Formula, Case, Theory, Remark, "lg(r_net / s⁻¹) per site, competing pathways excluded, T = 150 °C", "lg(r_net / s⁻¹) per site, competing pathways excluded, T = 250 °C", "lg(r_net / s⁻¹) per site, competing pathways excluded, T = 350 °C"
non-crystalline SiO2 with 4.1 surface OH groups per square nanometer, "reaction [C2H3O2]* + AlMe3 → Me* + [C2H3O2]AlMe2 (AlMe3 = trimethylaluminium) at a full inhibitor layer of acetic acid (bound by AcOH + OH* → C2H3O2* + H2O; 3.4 per nm²), 1.45 nm² cell, gas at 10 Pa", transition-state theory on r²SCAN+rVV10, "not checked against measurements; from a constrained structure, not a true saddle; one patch of a glass that a learned potential made; the slab has a lower form; with estimated vibrations", -2.0, -1.6, -1.6